At the HSE level, Ag2HgGeS2TeSe (P1) (remark: doubtful) shows a hole mass (harmonic mean over directions) of 0.703 m_e.